Formula  Symmetry  Case  Theory  Remark  Result
dissociation of adsorbed AlO into adsorbed Al and O on Mo(110)  -  -  optB88-vdW//rev-vdW-DF2  this method puts whole depositions too far uphill  ΔE_rxn (species adsorbed separately) -0.26 eV
gas-phase dissociation TaO(OMe)2⁺ → TaO(OMe) + OCH3⁺ (rearranged)  -  -  ωB97M-V//ωB97X-D3(BJ)  not checked against measurements; spin-contaminated  0 K dissociation energy 4.84 eV
isolated slab with 2 metal-atom layers built from bulk ferroelectric Pca21 Hf0.5Zr0.5O2 in the (111) orientation  -  polar axis c, Hf and Zr in alternate planes, in-plane lattice relaxed, with areas as cut, bare, faces named by its polarization as cut  LDA on r2SCAN+rVV10 geometries  not checked against measurements  energy of the parent bulk crystal relative to the bulk monoclinic (P21/c) phase 43.3 meV per cation
gaseous PtF3⁻  -  singlet, anion of: platinum trifluoride  ωB97X-D3(BJ)  -  minimum center–ligand bond length r(Pt–F) 1.913 angstrom; max. central atom-ligand distance d(Pt-F) 1.971 angstrom; smallest fluorine–platinum–fluorine angle 94 °; maximum bond angle θ(F-Pt-F) 171 °
AlN(0001) with its top Al layer fully capped by NH2 and NH3 in a 3:1 ratio  -  surface Al atom (bonded to 3 N, and to F of the adsorbate; 1.9 Å below the adsorbate-free surface's top heavy atom) beside reacted HF (split into F (on Al) and H (on N)), coverage 1.00 per nm²  r2SCAN on r2SCAN+rVV10 geometries  the slab has an unscreened polarization field; other products may be lower  ground-state q_Bader(Al) 2.43 e; Al Bader charge (core-hole state, incl. hole charge) 2.78 e
neutral Y atom interacting with a neutral Rh atom in vacuum  -  lowest electronic state found, spin-unrestricted  scalar-relativistic CCSD(T)  unlike r2SCAN's  excess of α over β electrons at an interatomic distance of 0.5 Å 0.00; excess of α over β electrons at an interatomic distance of 0.7 Å 0.00
surface reaction CHNH2_ads → CNH2_ads + H_ads on single-crystal Cu(111)  -  -  RPBE//rev-vdW-DF2  -  activation energy from the adsorbed reactant 0.90 eV
monoclinic ZrO2  -  Fe(Zr), charge 0, spin 2, about C1 symmetry, nucleus: Fe with 6 O at 1.82 to 2.31 Å, part of the defect and with the most spin  HSE06  transition-metal guests' couplings missed their lab check; the ground state is unsure; the orbital term is left out, and may be large  isotropic hyperfine constant a of iron-57 -15.4 MHz; iron-57 axial hyperfine constant (A∥ − A_iso)/2 2.91 MHz
first intermediate in the cleavage of the Si–O bond of the SiO2 cluster model SiF3-OSi(OH)3 by H3PO4 in aqueous solution  -  3 further explicit waters, etchant at 1 mol/L, associative path; at this point: adduct  B3LYP-D4/C-PCM  -  silicon–oxygen separation along the bond to the leaving group 1.640 angstrom
gaseous GeH3  -  -  PBE0-D3(BJ)  -  electric dipole moment 0.02 D; ε_HOMO -6.28 eV; computed ΔE_HOMO-LUMO 3.50 eV; ZPE 52.6 kJ mol⁻¹; standard-state entropy at 298 K 230 J/(mol K); harmonic IR peak position of the most intense band 2142 cm-1
Zr5Sb4  P63/mcm  r2SCAN structure  HSE06 + Boltzmann transport with a constant mean free path  not checked against measurements  three-axis average of the transverse orbital MR at a field-mean free path product of 100 T nm 4.0 %; three-axis average of the transverse orbital MR at a field-mean free path product of 1000 T nm 68 %; relative resistivity change from orbital motion in a longitudinal magnetic field, averaged over three axes at Bℓ = 100 T nm 2.1 %; relative resistivity change from orbital motion in a longitudinal magnetic field, averaged over three axes at Bℓ = 1000 T nm 26 %
Lu,Nb-codoped polar orthorhombic HfO2 (Pca2₁) with 6.25% Lu and 6.25% Nb on the cation sites  -  stress-free, one quasi-random Hf28Lu2Nb2O64 cell, uniform polarization reversal with the polar and spacer layers swapping roles  r2SCAN  not checked against measurements; another path to the same state is lower  energy barrier to polarisation reversal, ΔEb 56.6 meV per formula unit
N on O's site in amorphous InGaZnO4  -  at an O site originally bonded to Ga at 1.85 Å, Zn at 2.05 Å, In at 2.16 Å, In at 2.55 Å  HSE06 (relaxed in HSE06)  a learned potential made the glass; not checked against measurements, and a related check on crystals missed; one site in one model  effective two-electron correlation energy (U_eff) 0.02 eV
CaNi12B6  R-3m, #166  r2SCAN structure  HSE06  -  ⟨vF⟩ 4.12 ×10⁵ m/s
removal of one chlorine atom from an isolated SnCl3(NSi2H6) molecule to leave SnCl2(NSi2H6)  -  -  B2GP-PLYP-D3(BJ)//ωB97X-D3(BJ)  not checked against measurements  BDE(0 K) 3.59 eV
Σ51 (117)[1-10] symmetric tilt grain boundary in fluorite NiSi2  -  -  LAK + Landauer transport  the same calculation in r2SCAN missed its lab check on pure metals' clean boundaries; a lower structure may exist; may depend on the cell's size  specific resistance 5.98 fΩ m²; mean electron reflectance 75.0 %; specific Landauer conductance (per unit area) 0.1253 ×10¹⁵ S/m²
Hf site occupied by La in a stack of amorphous HfO2 between two TiN(001) contacts with an extra 5.2 O per nm²  -  2.9 Å from the electrode's outer plane at interface 1, at a site bonded to 1 N + 7 O, 8.6×10¹³ per cm²  PBEsol  one site in one model  defect-induced gain in Bader electrons of the electrode -0.37; QTAIM atomic charge of La 2.10 e
isolated slab with 6 metal-atom layers built from bulk ferroelectric Pca21 ZrO2 in the (001) orientation  -  polar axis c, 1×2 cell, with 2 × (OH⁻ added on the positive face and H⁺ added on the negative face), doped with 1 Al for Zr and 1 interstitial H per 53 Å² cell, dopants in the outermost cation layer at the polarization's negative face  one-shot HSE06 on r2SCAN+rVV10 orbitals and geometries  not checked against measurements  solution energy E_sol of Al from corundum and H2O, with release of monoclinic ZrO2 -0.762 eV per Al
Br atom transfer from adsorbed SiHBr3 to the Si-terminated Mo3Si(110) surface, leaving SiHBr2*  -  -  optB88-vdW//rev-vdW-DF2  not checked against measurements  ΔE_rxn (species adsorbed separately) -1.34 eV
5-atom Mo cluster on the bare m-HfO2(-111) surface  -  lowest flat-lying form  r2SCAN+rVV10  -  shortest Mo-Mo distance in the cluster 2.14 angstrom; shortest distance to a surface O atom 2.07 angstrom; cluster net charge from Bader analysis 0.81 e; net spin magnetisation of the cluster by Hirshfeld partitioning 0.0 μ_B; cluster–support adhesion energy, E_adh (gas-phase cluster fixed in the adsorbed geometry as reference, positive for binding) 8.08 eV
beta-Si3N4  -  As(Si), net spin 1 μB at charge 0 and 0 μB at charge -1, in a metastable form at charge -1  r2SCAN + one-dimensional multiphonon theory with HSE06 coupling  one charge is never the lowest (negative U); one vibration describes it poorly; depends on where the coupling is taken; such values missed their lab check badly, and real capture can be far faster  electron trapping cross-section at 300 K, direct multiphonon mechanism, trap charge 0 before capture 5.4e-16 cm²
gas-phase dissociative electron attachment e⁻ + Sn(acac) → Sn⁻ + acac  -  acac: acetylacetonato  PBE0-D3(BJ)//ωB97X-D3(BJ)  not checked against measurements  reaction threshold energy from thermochemistry at 0 K 2.29 eV
amorphous In-Ga oxide (In:Ga = 1:2)  -  In atom (bonded to 5 O and 1 H; to 6 O without the defect; 1.79 Å from the defect) at an O vacancy holding one H (charge -1; as H on metal; the missing O was bonded to 2 In and 1 Ga; nearest metals Ga at 1.5 Å, In at 2.0 Å, In at 2.4 Å, Ga at 3.0 Å and Ga at 3.4 Å)  r2SCAN  not checked against measurements; a learned potential made the glass; metals trap two of the electrons, and in HSE06 such forms are almost never as stable as charge +1; without the cell's charged background, about 0.2 eV higher per unit of positive charge; with the core hole its sign may differ  initial-state In 1s core-level binding energy shift relative to the In average in the defect-free film 0.10 eV; initial-state In 1s core-level binding energy shift relative to the same atom in the defect-free structure -0.20 eV
gas-phase reaction SiH3(NMe2) + HF → SiH2F(NMe2) + H2  -  -  ωB97M(2)//PBE0-D3(BJ)  not checked against measurements; the barrier from the reactants' complex may be much higher  HTS − ΣH(separated reactants) at 298 K, one step 105.8 kJ mol⁻¹